DFT results

According to MS2, CaLa2HfO6 (R-3) has a median optical transition energy E<sub>med</sub> of 8.546 eV.

At the r²SCAN level, Rb2SbSeCl5 (I4mm) shows a median optical transition energy E<sub>med</sub> of 6.903 eV.

According to rev-vdW-DF2, GeO<sub>2</sub>Sn (Pc) (+0.5% biaxial strain in the (010) plane) has a median optical transition energy E<sub>med</sub> of 4.658 eV, a strain energy E<sub>s</sub> of 0.031 meV/atom and an average in-plane stress (tensile positive) of 0.239 GPa.

According to LDA, HfS<sub>2</sub> (P-6m2) has a median optical transition energy E<sub>med</sub> of 4.132 eV.

At the PBEsol level, AlBiBr<sub>6</sub> (R-3) shows a median optical transition energy E<sub>med</sub> of 4.489 eV.

According to r²SCAN, Si3GeC6 (Cm) (-1.2% uniaxial strain along [100]) has a median optical transition energy E<sub>med</sub> of 7.452 eV, a strain energy E<sub>s</sub> of 2.597 meV/atom and a uniaxial stress (+ tensile, − compressive) of -6.989 GPa.

According to PBEsol, CuNbO<sub>3</sub> (P2<sub>1</sub>/c) (+1.6% biaxial strain in the (100) plane) (remark: doubtful: two programs disagree under PBEsol) has a median optical transition energy E<sub>med</sub> of 3.013 eV.

At the PBEsol level, 3R-AgAlO<sub>2</sub> (-0.75% uniaxial strain along [11-20]) shows a median optical transition energy E<sub>med</sub> of 4.838 eV, a strain energy E<sub>s</sub> of 0.596 meV/atom and a uniaxial stress (+ tensile, − compressive) of -2.098 GPa.

At the PBEsol level, Ca<sub>3</sub>In<sub>2</sub>O<sub>6</sub> (I4/mmm) (at 3 GPa) shows a median optical transition energy E<sub>med</sub> of 7.061 eV.

According to r2SCAN+D3(BJ), PICl6 (P-421m) (at 2 GPa) has a median optical transition energy E<sub>med</sub> of 8.214 eV.

At the r²SCAN level, LuAlB2O6 (R-3) (+0.8% biaxial strain in the (0001) plane) shows a median optical transition energy E<sub>med</sub> of 12.27 eV, a strain energy E<sub>s</sub> of 1.385 meV/atom and an average in-plane stress (tensile positive) of 3.440 GPa.

At the PBEsol level, alpha-quartz O<sub>2</sub>Si (+2.4% shear strain between [11-20] and [0001]) shows a median optical transition energy E<sub>med</sub> of 12.79 eV, a strain energy E<sub>s</sub> of 1.222 meV/atom and a stress in shear of 1.267 GPa.

At the mBJ level, CaHfO<sub>6</sub>Pb<sub>2</sub> (F-43m) shows a median optical transition energy E<sub>med</sub> of 7.329 eV.

According to r²SCAN, AlGa<sub>2</sub>N<sub>2</sub>P (Imm2) (+1% biaxial strain in the (010) plane) has a median optical transition energy E<sub>med</sub> of 6.262 eV, a strain energy E<sub>s</sub> of 2.460 meV/atom and an average in-plane stress (tensile positive) of 2.906 GPa.

At the r2SCAN+D3(BJ) level, PtS<sub>3</sub>Se<sub>3</sub>Zr<sub>2</sub> (R3) (on the lattice of HfZr2S3Se3) shows a median optical transition energy E<sub>med</sub> of 3.229 eV.

At the LDA level, Li<sub>2</sub>MgS<sub>4</sub>Si (I-42m) shows a median optical transition energy E<sub>med</sub> of 6.945 eV.

According to PBEsol, SrZnF4 (I41/a) (+1.5% biaxial strain in the (100) plane) has a median optical transition energy E<sub>med</sub> of 12.82 eV, a strain energy E<sub>s</sub> of 1.000 meV/atom and an average in-plane stress (tensile positive) of 1.098 GPa.

According to PBEsol, NaO<sub>5</sub>PZr (C2/c) has a median optical transition energy E<sub>med</sub> of 9.424 eV.

At the r2SCAN+D3(BJ) level, Cl<sub>5</sub>Cs<sub>2</sub>Tl (I4mm) shows a median optical transition energy E<sub>med</sub> of 9.517 eV.

According to r²SCAN, AsO<sub>16</sub>P<sub>2</sub>SbSc<sub>4</sub> (Immm) (+1.2% uniaxial strain along [010]) has a median optical transition energy E<sub>med</sub> of 9.231 eV, a strain energy E<sub>s</sub> of 1.373 meV/atom and a uniaxial stress (+ tensile, − compressive) of 3.962 GPa.

At the optPBE-vdW level, AuS<sub>2</sub>Sb (Pnma) (at 3 GPa) shows a median optical transition energy E<sub>med</sub> of 2.978 eV.

According to SG4, hashemite (BaCrO<sub>4</sub>) has a median optical transition energy E<sub>med</sub> of 6.194 eV.

According to PBEsol, F<sub>4</sub>Tl<sub>2</sub>Zn (I4/mmm) (-2% biaxial strain in the (001) plane) has a median optical transition energy E<sub>med</sub> of 7.011 eV, a strain energy E<sub>s</sub> of 4.208 meV/atom and an average in-plane stress (tensile positive) of -1.831 GPa.

According to mBJ, Mg<sub>3</sub>S<sub>3</sub>TeZn (Pm) has a median optical transition energy E<sub>med</sub> of 7.221 eV.